First-principles data

Calculations on Hg at the Au position (Hg_Au) (site 3 of 4) in Au₉CuIn₂ (space group P4/mmm) (1 in 18) with r2SCAN yield a density of states within about 0.4 eV of the Fermi level of 0.306 states/eV per atom.